DFT results

The etch step (*O)3SiCl + HF(g) + H2O(g) → (*O)2SiClF + *OH + H2O(g) (HF breaking the Si-O back bond, with H2O as the proton's relay) on single-silanol-terminated (101) surface of α-cristobalite SiO2 with a hydroxyl density of 4.9 nm⁻² (1.63 nm² slab model) was studied in RPBE//r2SCAN+rVV10 (remark: not checked against measurements; a better way to the gas may need less), where its E_des of the gaseous product equals 0.08 eV.